Ca diffusion in Rh (bulk) by r2SCAN meta-GGA (remark: this method missed its lab check) → Ca–V pair migration energy (Rh sites) 1.80 eV